Simulation summary

C2H4* → CH2CH* + H* on Mo(321); RPBE//rev-vdW-DF2 (remark: not checked against measurements); ΔE_r (each adsorbed species calculated separately): -0.50 eV
(O2)_i in a-GaZnO (Ga:Zn = 5:1), at a site beside a void where it rests at charge 0 as a triplet O2 molecule, with O bonded to no metal, and O bonded to no metal; HSE06 (remark: a learned potential made the glass; not checked against measurements, and a related check on crystals missed; one site in one model); (0/2−) level's depth below the conduction band minimum: 1.07 eV; (0/−) level's depth below the conduction band minimum: 1.29 eV; (−/2−) level's depth below the conduction band minimum: 0.85 eV
4-formula-unit SrTiO3 perovskite supercell with 1 La substituted for Sr and 1 Al for Ti, lowest arrangement found, (110) film at 0% biaxial strain, space group P1, pseudocubic axes a ≤ b; PBEsol (remark: the same calculation in PBEsol on the r2SCAN+rVV10 structure missed its lab check; for one orientation of the dopants); ion-clamped dielectric constant in the a direction: 5.62; optical dielectric constant along the b axis: 5.73; cc component of the high-frequency dielectric tensor ε_∞: 5.70
second transition state in the aqueous cleavage of the Si-O bond of SiF2-O in the ring SiF2O(SiH2O)2 (a cluster model of strained SiO2) by HF2⁻, 3 further explicit waters, etchant at 1 mol/L, associative path; at this point: Si-O forms and H transfer; B3LYP-D4/C-PCM; d(Si–O) for the bond to the leaving group: 1.717 Å; unsigned wavenumber of the imaginary mode: 67 cm^-1; r(Si–O, forming): 3.116 Å; ∠(forming bond, bond to LG): 75 deg
a random wurtzite Ga0.833Al0.167N alloy; r²SCAN; a_0: 3.170 Å; lattice constant c: 5.154 Å; mean d(Al-N): 1.896 Å; mean d(Ga-N): 1.947 Å
amorphous In-Ga-Zn-O (In:Ga:Zn = 2:1:3), In atom (with a share of the trapped electrons; neighbours O at 2.12, 2.12, 2.17 and 2.21 Å; nearest metal Ga at 2.83 Å; 1.94 Å from the defect) at an O vacancy (charge 0; the missing O was bonded to 1 In, 2 Ga and 1 Zn; nearest metals Ga at 1.5 Å, In at 1.9 Å, Zn at 2.0 Å, Ga at 2.4 Å and In at 3.2 Å); HSE06 on r2SCAN geometries (remark: such values missed their lab check, which had only other elements; a learned potential made the glass); nuclear quadrupole interaction constant C_Q(¹¹⁵In): 198 MHz; quadrupolar asymmetry parameter η_Q: 0.39
Br substituting for S in free-standing monolayer 1T-HfS2; HSE06 (remark: a shallow level, mostly set by the cell's size; depends on the cell's size; such values missed their lab check); (+/0) level relative to the valence band maximum: 1.90 eV; (+/0) level's depth below the conduction band minimum: 0.28 eV; vacuum-referenced (+1/0) charge transition level: -5.15 eV
otherwise hydrogen-covered germanium (110) surface, reaction SiH2CH3* → SiH* + CH4(g) (elimination from an adsorbed fragment; the group's CH3 leaves with one of its own H atoms) at two bonded surface atoms (Ge-SiH2CH3 and Ge-H), 1.36 nm² cell; transition-state theory on r2SCAN+rVV10 (remark: not checked against measurements); log10 of the rate constant in s⁻¹ from the start of the path at 300 °C: -10.5; log10 of the rate constant in s⁻¹ from the start of the path at 400 °C: -6.9; log10 of the rate constant in s⁻¹ from the start of the path at 500 °C: -4.3
the gas-phase reaction Al(dmap)(CH3)2 → Al(CH3N(CH3)CH2CH(CH2)O)(CH3) + CH4, dmap: 1-dimethylamino-2-propoxide; PBE0-D3(BJ); abs(ν_imag) at the TS: 1427 cm^-1; C–H distance in the transition state, breaking bond: 1.551 Å; Al–C distance in the transition state, breaking bond: 2.276 Å; forming C-H bond distance at the TS: 1.394 Å
GaSb, germanium at the antimony position (Ge_{Sb}); r2SCAN+rVV10 with HSE06 band edges + a hydrogenic model with r2SCAN's band mass (remark: an unsure finite-size correction; spin-orbit coupling matters here, and is left out; this method missed its lab check); (0/−) level relative to the valence band maximum: 0.02 eV; (0/−) level's depth below the conduction band minimum: 0.86 eV [experiment: GaSb (F-43m): defect level above the valence band = 9.5 meV (for Ge, acceptor, Sb site)]
amorphous In-Ga-Zn-O (In:Ga:Zn = 2:1:1), In atom (bonded to 6 O and 1 H; to 6 O without the defect; 2.32 Å from the defect) at interstitial H (charge -1; as H on metal; nearest metals Ga at 1.5 Å, In at 2.3 Å, In at 2.9 Å, In at 3.1 Å and In at 3.3 Å); r²SCAN (remark: not checked against measurements; a learned potential made the glass; usually not the lowest form at this charge; includes a lasting rearrangement of the glass; without the cell's charged background, about 0.2 eV higher per unit of positive charge; with the core hole its sign may differ); In 1s binding energy shift in the initial-state approximation, relative to the In mean in the pristine film: 0.16 eV; initial-state In 1s core-level binding energy shift relative to the same atom in the defect-free structure: 0.76 eV
amorphous SiO2 with 4.1 OH per nm², reaction O-H* + (O)2InMe* → (O)3In* + CH4 (later ligand exchange; following O-H* + InMe3 → O-InMe2* + CH4 and then O-H* + O-InMe2* → (O)2InMe* + CH4; the grafted In is bonded to two O of the surface), 1.45 nm² cell; transition-state theory on RPBE//r2SCAN+rVV10 (remark: r2SCAN+rVV10 missed its lab check on barriers; may be largely strain; one patch of a glass that a learned potential made); log10 of the rate constant in s⁻¹ from the start of the path at 100 °C: -5.8; log10 of the rate constant in s⁻¹ from the start of the path at 200 °C: -2.0; log10 of the rate constant in s⁻¹ from the start of the path at 300 °C: 0.5; log10 of the rate constant in s⁻¹ from the start of the path at 400 °C: 2.3